Computed values

[r²SCAN on r²SCAN+rVV10 geometries] α-cristobalite SiO2(101) with 4.9 single silanols per nm², adsorbed product of the step O-SiMe3* + MoO2Cl2 → O-MoO2Cl* + SiMe3Cl (earlier: SiMe3(NMe2) binds at O-H and loses NMe2 as HNMe2), coverage 0.61 per nm² (remark: the product may have lower forms): adsorbate-induced vacuum level shift relative to the adsorbate-free surface = 0.16 eV
[r²SCAN+rVV10] amorphous Si3N4 with 4.3 NH2 and 4.3 NH per nm², Hf atom (bonded to 4 O, and to 2 N of the surface) of intact adsorbed Hf(OMe)4, coverage 0.86 per nm² (remark: one small patch, and a learned potential made the glass; the surface is metastable, as it has a lower form): shortest Hf–O bond length = 1.93 angstrom, max. Hf-O bond distance = 2.22 angstrom, shortest Hf–N bond length to the surface = 2.24 angstrom, length of the longest bond from hafnium to surface nitrogen = 2.51 angstrom, vertical offset Δz from the highest non-H atom of the pre-adsorption surface = 0.6 angstrom
[r²SCAN+rVV10] Ru(EtCp)2 adsorbed on 4H-SiC(0001), with one OH on each top Si atom, undissociated, 1.02 molecules/nm² (remark: an idealized termination): Q_Bader(adsorbate), net = 0.02 e, vacuum energy level shift on adsorption = -0.14 eV
[DFT (r2SCAN)] a-InGaZnO4 at a low density of 5.24 g/cm³, O atom (bonded to 2 In, 1 Ga and 1 Zn; 2.87 Å from the defect) at interstitial H (charge -1; as H on metal; nearest metals Zn at 1.8 Å, In at 1.9 Å, Zn at 2.7 Å, Ga at 2.7 Å and In at 2.8 Å) (remark: such values missed their lab check; a learned potential made the glass; usually not the lowest form at this charge; includes a lasting rearrangement of the glass): nuclear quadrupole coupling constant C_Q of ¹⁷O = 2.51 MHz, asymmetry parameter of the nuclear quadrupole interaction = 0.60
[r²SCAN on HSE06 geometries] m-hafnia, H_i-O_i pair, charge 0, spin 1/2, about C1 symmetry, nucleus: O with 1 O at 2.02 Å, 3 Hf at 2.18 to 2.19 Å and 1 H at 2.28 Å, with the most spin (remark: this charge is never the stable one): ¹⁷O quadrupole coupling constant = -9.34 MHz, spin density integrated over the atom's Voronoi cell = 0.641 electrons
[RPBE//r²SCAN+rVV10] Si(001)-(2×1) with SB steps lacking rebonded edge atoms and H passivation away from the reaction site, reaction SiHCl(g) → SiHCl* (addition to dangling bonds; the Si atom bridges the two sites) at two neighbouring atoms of a step's edge (bare Si and bare Si), surface cell area 4.73 nm² (remark: not checked against measurements): energy of the product relative to the separated reactants = -2.80 eV
[transition-state theory on optB88-vdW//r²SCAN+rVV10] clean (110) facet of W, reaction Hf(NMe2)4 → C8H23HfN4* + H* (by C-H scission; Hf(NMe2)4 = tetrakis(dimethylamido)hafnium) at a full inhibitor layer of ethanol (bound by EtOH → C2H5O* + ½ H2; 6.7 per nm²), in-plane cell area 1.48 nm², pressure of the gas 10 Pa (remark: not checked against measurements; a product has no bond to the surface, and might desorb; an unconfirmed saddle; assumes that the H is carried off; its electronic state is in doubt; the inhibitors move aside, over an unknown barrier; with estimated vibrations): log10 of the site-normalised net rate (s⁻¹) at 150 °C, parallel reactions not considered = -22.8, log10 of the site-normalised net rate (s⁻¹) at 250 °C, parallel reactions not considered = -19.7, log10 of the site-normalised net rate (s⁻¹) at 350 °C, parallel reactions not considered = -17.6
[r²SCAN+rVV10] clean (0001) facet of Ru, trichloro(cyclopentadienyl)hafnium adsorbed on a full inhibitor layer of acetic acid (bound by AcOH → C2H3O2* + ½ H2; 7.6 per nm²), less one molecule per cell,, 1.57 nm² surface unit cell (remark: not checked against measurements): adsorption energy of the intact molecule, negative when bound = -0.44 eV
[transition-state theory on optB88-vdW//r²SCAN+rVV10] clean TiN(100) surface, bis(ethylcyclopentadienyl)ruthenium adsorbed on a full inhibitor layer of aniline (bound by aniline → C6H6N* + ½ H2; 4.5 per nm²), 1.78 nm² surface unit cell (remark: not checked against measurements; with estimated vibrations): common logarithm of k_des in s⁻¹ for the molecularly adsorbed species leaving intact at 150 °C = 11.1, common logarithm of k_des in s⁻¹ for the molecularly adsorbed species leaving intact at 250 °C = 12.5
[PBEsol on HSE06 geometries] sapphire (aluminum oxide), C_Al-V_Al pair, charge +1, spin 3/2, about C1 symmetry, nucleus: O with 4 Al at 1.87 to 2.01 Å, 6.79 Å from the atom with the most spin (remark: a state with opposed spins is lower; the ground state is unsure): a_iso(¹⁷O) = -5.92 MHz, ¹⁷O anisotropic hfi parameter (A∥ − a)/2 = -7.83 MHz, ¹⁷O quadrupole coupling constant = 2.97 MHz, spin density integrated over the atom's Voronoi cell = 0.144 electrons
[DFT (r2SCAN)] amorphous In-Ga-Zn-O (In:Ga:Zn = 5:1:6), In atom (bonded to 5 O; to 6 O without the defect; 2.83 Å from the defect) at interstitial H (charge -1; as H on metal; nearest metals In at 1.9 Å, In at 1.9 Å, In at 2.8 Å, Zn at 3.0 Å and Zn at 3.2 Å) (remark: not checked against measurements; a learned potential made the glass; usually not the lowest form at this charge; without the cell's charged background, about 0.2 eV higher per unit of positive charge; with the core hole its sign may differ): initial-state In 1s core-level binding energy shift relative to the In average in the defect-free film = 0.38 eV, ΔE_B(In 1s, initial state) with respect to the same site in the defect-free cell = -0.08 eV
[DFT (r2SCAN)] amorphous Ga-Zn oxide (Ga:Zn = 1:1), Ga atom (neighbours O at 1.82, 1.83 and 1.85 Å; nearest metal Zn at 3.14 Å; 1.9 Å from the defect) at an O vacancy (charge +1; the missing O was bonded to 2 Ga and 1 Zn; nearest metals Ga at 1.8 Å, Ga at 1.9 Å, Zn at 2.6 Å, Ga at 3.5 Å and Ga at 3.8 Å) (remark: not checked against measurements; a learned potential made the glass; this method's Ga and In couplings were 30 to 70% too small in two measured radicals; the isotropic part lacks core polarization; this form is never the stable one in HSE06): ⁶⁹Ga isotropic hyperfine coupling constant = 662 MHz, smallest-magnitude ⁶⁹Ga A-tensor principal value = 618 MHz, gallium-69 principal hyperfine parameter A of intermediate magnitude = 621 MHz, ⁶⁹Ga HFC tensor principal value of greatest magnitude = 747 MHz
[RPBE//rev-vdW-DF2] H loss from cyclo[CH(CH2CH3)CH2CH2CH2CH2]* to the surface, giving cyclo[C(CH2CH3)CH2CH2CH2CH2]* + H*, on Al/Ni-terminated NiAl(110) (remark: the barrier may be too low, as DFT didn't follow the whole path): TS energy vs. gas-phase reactant = 2.04 eV
[HSE06-D3(BJ)//r²SCAN+rVV10 with a ωB97M-V cluster correction] otherwise H-covered Si(001)-2×1, reaction SiHCl3(g) → SiHCl2* + Cl* (dissociative adsorption; SiHCl2 goes to the P atom and Cl to the Si atom) at the two atoms of one dimer (bare Si and bare P), 2.36 nm² cell (remark: r2SCAN+rVV10 missed its lab check on barriers; the saddle covers only part of the step): activation energy from the adsorbed state = 0.68 eV, transition-state energy relative to the separated reactants = 0.19 eV, overall barrier height, largest energy difference between any state and a later, higher one = 0.68 eV
[r²SCAN+rVV10//rev-vdW-DF2] the reaction MoOI3* → MoOI2* + I* on Mo(110) precovered with 14.3 Si per nm², 1.12 nm² cell (remark: the same calculation in rev-vdW-DF2 missed its lab check on clean surfaces' barriers): activation energy from the adsorbed reactant = 0.51 eV, E_TS(covered) − E_TS(clean), both relative to the gas phase = 4.26 eV
[RPBE//rev-vdW-DF2] the reaction SiH2F* → SiHF* + H* on Mo/Si-terminated tetragonal MoSi2(110): activation energy from the adsorbed reactant = 0.36 eV